{"formula": "La17TiSn6O36", "sg": "P1", "xc": "HSE06", "calculated band gap [eV]": 2.08}